K on the Ga site in monoclinic Ga2O3 (charge +1, spin 3/2, on the Ga site with 4 O at a mean 1.84 Å, about C1 symmetry, nucleus: K with 6 O at 2.22 to 3.22 Å, part of the defect, 2.22 Å from the atom with the most spin) was studied in r²SCAN on HSE06 geometries (remark: a lower, rearranged state exists; the isotropic part lacks core polarization), where its isotropic ³⁹K hyperfine coupling a equals 8.67 MHz and its axial ³⁹K hyperfine coupling b (A∥ = a + 2b) equals 2.05 MHz.